## pristine Mo(110), surface Mo atom (bonded to 10 Mo, and to 2 Cl of the adsorbate; 0.1 Å above the adsorbate-free surface's top heavy atom) beside reacted InCl3 (split into In (on Mo) and 3 × Cl (on Mo)), areal coverage of 0.89 per square nanometer
r²SCAN+rVV10 results
remark: other products may be lower
shortest bond length Mo-Mo: 2.67 Å
longest bond length Mo-Mo: 3.17 Å
shortest bond length Mo-Cl (to the adsorbate): 2.60 Å
longest bond length Mo-Cl (to the adsorbate): 2.62 Å